NaC (#142)
functional: GW (G₀W₀@HSE06)
calculated smallest direct gap: 6.389 eV

stannite SnCoCu2S4
functional: WC
remark: not the ground state
calculated band gap: 0.00 eV

PtNb (#221)
functional: HSE06
density of states within about 0.2 eV of the Fermi level: 1.023 states/eV per atom
mean Fermi velocity: 5.780 10⁵ m/s

In5BP3Sb3 (#156)
functional: SevenNet-0 (machine-learned potential)
bulk modulus: 47 GPa

HfSc2PdCu2Zn3 (Amm2), +1.5% biaxial strain in the (001) plane
functional: TM
density of states within about 0.2 eV of the Fermi level: 0.777 states/eV per atom

In6AgBa (#123)
functional: r²SCAN
density of states within about 0.2 eV of the Fermi level: 0.275 states/eV per atom

TaCl3Br (#12)
functional: LDA
mean electron mass: 1.39 electron masses

Ga7NP3As3 (#160), at 1.5 gigapascals
functional: HSE06
calculated band gap: 0.00 eV